Calculated properties

With r²SCAN+rVV10, we obtain for tris(N,N'-diisopropylformamidinato)indium adsorbed on α-cristobalite SiO2(101) with 4.9 single silanols per nm² (coverage 0.61 per nm², intact) a net atoms-in-molecules (Bader) charge on the adsorbate of 0.08 e and a vacuum level shift ΔE_vac due to adsorption of -0.57 eV.
Calculations on the (22-49) symmetric tilt boundary about the [1-100] axis in hexagonal close-packed Ru with r2SCAN yield a r_void,max (void center to nearest nucleus) of 2.23 Å.
With ωB97M-V/SMD//B3LYP-D4, we obtain for the aqueous cleavage of the Si-Cl bond of SiCl3-Cl by water (helped by HF) (3 further explicit waters, etchant at 1 mol/L, associative path) (remark: this method missed its lab check) a Gibbs energy of activation at 25 °C taken as the largest increase from the reactants or any preceding minimum of 57.5 kJ mol⁻¹ and a log10 of the pseudo-first-order Eyring rate constant per bond in s⁻¹ at 25 °C and 1 mol/L etchant of 2.7.
Calculations on the reaction Nb-O + H2O → Nb-OH + H-O of one molecule with one Nb-O bond in Nb2O5 in the amorphous state (at one 2.05 Å bond picked as typical, with the attacked Nb bonded to 7 O, and the leaving O to 2 Nb at an angle of 110° to the bond) with rev-vdW-DF2 on r²SCAN+rVV10 geometries (remark: the same calculation in r2SCAN+rVV10 missed its lab check on reaction energies; a learned potential made the glass; other bonds change too; the search is unsure in glasses with a metal; the attacked bond doesn't fully break) yield a ΔE_rxn (vs. free molecule + empty glass, negative = favourable) of -0.23 eV.
With transition-state theory on HSE06-D3(BJ)//r²SCAN+rVV10, we obtain for the reaction [C4H10O3Si]H* + MoCl5 → [C4H10O3Si]MoCl4* + HCl at a full inhibitor layer of butyltrihydroxysilane (bound by Si(nBu)(OH)3 + OH* → SiC4H11O3* + H2O; 3.6 per nm²), less one molecule per cell, on a-Al2O3 with an OH site density of 7.2 sites/nm² (1.11 nm² cell, gas at 10 Pa) (remark: not checked against measurements; one patch of a glass that a learned potential made; the reference layer relaxed to a lower form; the slab has a lower form; with estimated vibrations) a base-10 logarithm of the per-site net rate in s⁻¹ at 250 °C, assuming no competing reactions of 3.7, a base-10 logarithm of the per-site net rate in s⁻¹ at 400 °C, assuming no competing reactions of 3.4 and a base-10 logarithm of the per-site net rate in s⁻¹ at 550 °C, assuming no competing reactions of 2.8.
With r2SCAN, we obtain for Sc segregant at the Σ3 (112)[1-10] STGB in bcc Mo (substituting on the most compressed Mo site, one solute atom per 0.73 nm²) (remark: this method missed its lab check) a segregation energy relative to a substitutional site in bulk Mo (negative = favorable segregation) of 0.18 eV.
Calculations on the H-decorated Σ13 [001](320) symmetrical tilt boundary in fcc copper (interstitial, 4.34 solute atoms per nm²) with PBEsol + Landauer transport (remark: the same calculation in r2SCAN missed its lab check on pure metals' clean boundaries; may not be converged) yield an excess specific resistance relative to the clean boundary of 0.068 fΩ m², a specific resistance of 0.184 fΩ m², an average electron reflection coefficient of 17.7 % and a Landauer G/A of 0.9614 ×10¹⁵ S/m².
With r²SCAN+rVV10, we obtain for an unsupported 8-cation-layer (110) slab cleaved from ferroelectric o-Hf0.5Zr0.5O2 (Pca21) (polar axis c, Hf and Zr in alternate planes, with 1 NH3 taken up on each face per 37 Å² cell) (remark: the same calculation in HSE06 missed its lab check; sensitive to the arrangement of H; the k-mesh can miss a band edge) an ionization energy (IE) from the bulk VBM to the mean vacuum level of the two faces of 6.20 eV.
With PBEsol + Landauer transport, we obtain for Ag segregated to the Σ11 (113)[1-10] symmetric tilt GB in face-centred cubic Ir (substituting for Ir, 8.16 solute atoms per nm²) (remark: the same calculation in r2SCAN missed its lab check on pure metals' clean boundaries; may not be converged) an excess specific resistance relative to the clean boundary of 0.503 fΩ m², a specific resistance of 0.781 fΩ m², an average electron reflection coefficient of 61.5 % and a Landauer G/A of 0.7871 ×10¹⁵ S/m².
With DD-RSH-CAM, we obtain for Cd on In's site in ZnInGaO4 (R3m) (remark: may be too shallow; this method missed its lab check on levels) a full width at half maximum of the emission band at 300 K for electron capture at charge 0 of 0.64 eV.
With PBEsol ΔSCF on HSE06 geometries, we obtain for an O atom (bonded to 2 Si at 1.59 Å with an angle of 174°; 3.2 Å from the defect's centre; 2.2 Å into the amorphous SiO2 from the interface) at a Si dangling bond (backed by three C) with added F (charge 0; 0.2 Å into the 4H-SiC from the interface) in a stack of 4H-SiC(11-20)/SiO2 interface structure (remark: atoms' shifts narrowly missed their lab check; one small model of the interface) a ΔBE(O 1s) vs. the interior mean of defect-free amorphous SiO2 of -0.43 eV, an O 1s ΔBE (initial-state part, ref. mean BE inside a-SiO2 without the defect) of -0.13 eV and a final-state term in ΔEB(O 1s), taking the interior mean of the defect-free amorphous SiO2 as zero of -0.30 eV.
With scalar-relativistic r²SCAN, we obtain for an isolated pair of neutral P atoms (lowest electronic state found, relative to the separate atoms) (remark: not checked against measurements) an E_int at R = 0.9 Å of 91.85 eV, an E_int at R = 1 Å of 61.69 eV, an E_int at R = 1.1 Å of 39.91 eV, an E_int at R = 1.2 Å of 23.97 eV, an E_int at R = 1.3 Å of 12.76 eV and an E_int at R = 1.4 Å of 5.264 eV.